Calculated properties

At the ωB97X-D3(BJ) level, the pre-reaction adduct for gas-phase formation of WHCl₄ and SiCl(NH₂)₃ from WCl₅ and SiH(NH₂)₃ (doublet; second reactant: a molecular model of a hydride on nitride; surface modeled: silicon nitride) shows an entropy at 298 K and 1 bar relative to the separated reactants of -176.0 J/(mol K), a W-N distance (additional bond between the two reactants) of 2.25 Å, a W-N Mayer bond order (additional bond between the two reactants) of 0.51, a total Hirshfeld charge on the first reactant's atoms of -0.23 e and a net spin population on the first reactant's atoms of 0.98.
According to ωB97X-D3(BJ), the pre-reaction complex of the gas-phase protolysis GaF₃ + HI → GaF₂I + HF (multiplicity = 1) has an entropy at 298 K and 1 bar relative to the separated reactants of -98.4 J/(mol K) and a total Hirshfeld charge on the first reactant's atoms of -0.34 e.
According to ωB97X-D3(BJ), the GaClF₂···TiCl₃F product complex formed by gas-phase ligand exchange between GaF₃ and TiCl₄ (multiplicity = 1) has an entropy at 298 K and 1 bar relative to the separated reactants of -142.5 J/(mol K), a Ga-Cl distance (additional bond between the two reactants) of 2.21 Å, a Ga-Cl Mayer bond order (additional bond between the two reactants) of 0.76, a F-Ti distance (additional bond between the two reactants) of 1.91 Å, a F-Ti Mayer bond order (additional bond between the two reactants) of 0.52 and a total Hirshfeld charge on the first reactant's atoms of -0.09 e.
According to ωB97X-D3(BJ), the complex between the products WOClF₃ and HF of the gas-phase WOF₄ + HCl protolysis (multiplicity = 1) has an entropy at 298 K and 1 bar relative to the separated reactants of -116.8 J/(mol K) and a total Hirshfeld charge on the first reactant's atoms of -0.08 e.
According to ωB97X-D3(BJ), the reactant complex (RC) of Al(CH₃)₃(g) + cyclo[OSiH₂OSiH₂](g) → Al(OSiH₂OSiH₂CH₃)(CH₃)₂(g) (singlet; second reactant: a molecular model of a siloxane ring of two Si; surface modeled: silica) has an entropy at 298 K and 1 bar relative to the separated reactants of -146.3 J/(mol K) and a total Hirshfeld charge on the first reactant's atoms of -0.24 e.
According to ωB97X-D3(BJ), an intermediate of the gas-phase ligand exchange TiF4 + Al(CH3)3 → Ti(CH3)F3 + Al(CH3)2F (singlet, with both the old and the new bonds) has an entropy at 298 K and 1 bar relative to the separated reactants of -163.5 J/(mol K) and a total Hirshfeld charge on the first reactant's atoms of -0.14 e.
At the ωB97X-D3(BJ) level, the reactant complex of the gas-phase reaction HfCp2Cl2 + SiH3OH → Hf(OSiH3)Cp2Cl + HCl (singlet; second reactant: a molecular model of a lone silanol, in its smallest model; surface modeled: silica) shows an entropy at 298 K and 1 bar relative to the separated reactants of -149.2 J/(mol K) and a total Hirshfeld charge on the first reactant's atoms of 0.07 e.
At the ωB97X-D3(BJ) level, the prereactive complex in the gas-phase abstraction reaction of ZrF₄ with SiH₃ forming ZrF₃ and SiH₃F (spin doublet) shows an entropy at 298 K and 1 bar relative to the separated reactants of -114.9 J/(mol K), a Zr-Si distance (additional bond between the two reactants) of 3.23 Å, a Zr-Si Mayer bond order (additional bond between the two reactants) of 0.19, a total Hirshfeld charge on the first reactant's atoms of -0.15 e and a net spin population on the first reactant's atoms of 0.23.
At the ωB97X-D3(BJ) level, the prereaction complex for the ligand exchange AlH(CH₃)₂(g) + Zn(C₂H₅)₂(g) → AlH(C₂H₅)(CH₃)(g) + Zn(C₂H₅)(CH₃)(g) (multiplicity = 1) shows an entropy at 298 K and 1 bar relative to the separated reactants of -183.9 J/(mol K), a Al-Zn distance (additional bond between the two reactants) of 2.52 Å, a Al-Zn Mayer bond order (additional bond between the two reactants) of 0.20, a H-Zn distance (additional bond between the two reactants) of 1.67 Å, a H-Zn Mayer bond order (additional bond between the two reactants) of 0.64 and a total Hirshfeld charge on the first reactant's atoms of -0.13 e.
According to ωB97X-D3(BJ), an intermediate of the gas-phase silylation Ir(acac)(CO)2 + SiHCl3 → Ir(SiCl3)(CO)2 + Hacac (singlet, whose only reacting bonds are the old Ir-O and the new Ir-Si; Hacac: acetylacetone (enol), acac: acetylacetonate) has an entropy at 298 K and 1 bar relative to the separated reactants of -161.6 J/(mol K), a Ir-H distance (additional bond between the two reactants) of 1.60 Å, a Ir-H Mayer bond order (additional bond between the two reactants) of 0.83 and a total Hirshfeld charge on the first reactant's atoms of 0.22 e.
According to ωB97X-D3(BJ), an intermediate of the gas-phase ligand exchange NiCp2 + Al(CH3)3 → Ni(CH3)Cp + Al(CH3)2Cp (multiplicity = 3, bonds present: both old and new) has an entropy at 298 K and 1 bar relative to the separated reactants of -173.3 J/(mol K), a Ni-Al distance (additional bond between the two reactants) of 2.74 Å, a Ni-Al Mayer bond order (additional bond between the two reactants) of 0.14, a total Hirshfeld charge on the first reactant's atoms of 0.16 e and a net spin population on the first reactant's atoms of 1.93.
At the ωB97X-D3(BJ) level, the reactant complex of the gas-phase abstraction Ru(PhEt)(chd) + OH → Ru(cyclo[CH2CHCHCHCHCH])(PhEt) + H2O (doublet; PhEt: ethylbenzene, chd: 1,3-cyclohexadiene) shows an entropy at 298 K and 1 bar relative to the separated reactants of -143.9 J/(mol K), a Ru-O distance (additional bond between the two reactants) of 1.95 Å, a Ru-O Mayer bond order (additional bond between the two reactants) of 0.86, a total Hirshfeld charge on the first reactant's atoms of 0.32 e and a net spin population on the first reactant's atoms of 0.85.
According to ωB97X-D3(BJ), the reactant complex of the gas-phase abstraction Nb(CH3O)5 + H → Nb(CH3O)4(HCHO) + H2 (doublet) has an entropy at 298 K and 1 bar relative to the separated reactants of -66.0 J/(mol K), a total Hirshfeld charge on the first reactant's atoms of -0.03 e and a net spin population on the first reactant's atoms of 0.05.
At the ωB97X-D3(BJ) level, the pre-reaction adduct for gas-phase formation of Si(OH)(OSiH₃)₃ and C₆H₅NHCH₃ from C₆H₅NH₂ and Si(OCH₃)(OSiH₃)₃ (singlet; second reactant: a molecular model of a methoxy group; surface modeled: silica) shows an entropy at 298 K and 1 bar relative to the separated reactants of -194.5 J/(mol K) and a total Hirshfeld charge on the first reactant's atoms of 0.03 e.
According to ωB97X-D3(BJ), a ligand-exchange intermediate for Al(CH₃)₂Cl(g) + AlI₃(g) → Al(CH₃)₂I(g) + AlClI₂(g) (on the singlet surface, new bonds made with the old ones still present) has an entropy at 298 K and 1 bar relative to the separated reactants of -174.3 J/(mol K) and a total Hirshfeld charge on the first reactant's atoms of 0.03 e.
At the ωB97X-D3(BJ) level, the reactant complex (RC) of MoO₂Br₂(g) + cyclo[OSiH₂OSiH₂OSiH₂OSiH₂](g) → MoO₂(OSiH₂OSiH₂OSiH₂OSiH₂Br)Br(g) (singlet; second reactant: a molecular model of a siloxane ring of four Si; surface modeled: silica) shows an entropy at 298 K and 1 bar relative to the separated reactants of -188.6 J/(mol K) and a total Hirshfeld charge on the first reactant's atoms of 0.08 e.
At the ωB97X-D3(BJ) level, an intermediate of the gas-phase insertion MoOCl3 + SiCl2 → MoO(SiCl3)Cl2 (doublet, with both the old and the new bonds) shows an entropy at 298 K and 1 bar relative to the separated reactants of -180.3 J/(mol K), a total Hirshfeld charge on the first reactant's atoms of -0.12 e and a net spin population on the first reactant's atoms of 0.97.
According to ωB97X-D3(BJ), the product complex of the gas-phase protolysis RhCl(PF3)2 + HI → RhI(PF3)2 + HCl (singlet) has an entropy at 298 K and 1 bar relative to the separated reactants of -148.6 J/(mol K) and a total Hirshfeld charge on the first reactant's atoms of 0.12 e.
At the ωB97X-D3(BJ) level, the reactant complex of the gas-phase reaction Ru(tmm)(CO)2 + Si(OH)(NH2)3 → RuH(OSi(NH2)3)(tmm)(CO)2 (singlet; second reactant: a molecular model of a silanol on nitride; surface modeled: silicon nitride; tmm: trimethylenemethane) shows an entropy at 298 K and 1 bar relative to the separated reactants of -197.5 J/(mol K), a Ru-N distance (additional bond between the two reactants) of 2.23 Å, a Ru-N Mayer bond order (additional bond between the two reactants) of 0.38 and a total Hirshfeld charge on the first reactant's atoms of -0.14 e.
According to ωB97X-D3(BJ), the complex between the products InCl₂I and HCl of the gas-phase InCl₃ + HI protolysis (multiplicity = 1) has an entropy at 298 K and 1 bar relative to the separated reactants of -110.4 J/(mol K) and a total Hirshfeld charge on the first reactant's atoms of -0.02 e.
At the ωB97X-D3(BJ) level, a ligand-exchange intermediate for TaBr₅(g) + Al(CH₃)₃(g) → Ta(CH₃)Br₄(g) + Al(CH₃)₂Br(g) (on the singlet surface, new bonds made with the old ones still present) shows an entropy at 298 K and 1 bar relative to the separated reactants of -190.0 J/(mol K), a Ta-H distance (additional bond between the two reactants) of 2.29 Å, a Ta-H Mayer bond order (additional bond between the two reactants) of 0.12 and a total Hirshfeld charge on the first reactant's atoms of 0.04 e.
At the ωB97X-D3(BJ) level, the reactant complex of the gas-phase abstraction Ir(acac)(CO)2 + CH3 → Ir(CH3C(O)CHC(CH2)O)(CO)2 + CH4 (doublet; acac: acetylacetonate) shows an entropy at 298 K and 1 bar relative to the separated reactants of -78.6 J/(mol K), a total Hirshfeld charge on the first reactant's atoms of 0.01 e and a net spin population on the first reactant's atoms of 0.03.
At the ωB97X-D3(BJ) level, the prereactive complex in the gas-phase abstraction reaction of InF₃ with CH₃ forming InF₂ and CH₃F (spin doublet) shows an entropy at 298 K and 1 bar relative to the separated reactants of -117.1 J/(mol K), a In-C distance (additional bond between the two reactants) of 2.49 Å, a In-C Mayer bond order (additional bond between the two reactants) of 0.41, a total Hirshfeld charge on the first reactant's atoms of -0.22 e and a net spin population on the first reactant's atoms of 0.22.
According to ωB97X-D3(BJ), the reactant complex of the gas-phase oxidative addition Ir(C2H4)Cp + CH3CH2I → Ir(C2H4)(C2H5)CpI (multiplicity = 1) has an entropy at 298 K and 1 bar relative to the separated reactants of -177.5 J/(mol K) and a total Hirshfeld charge on the first reactant's atoms of -0.21 e.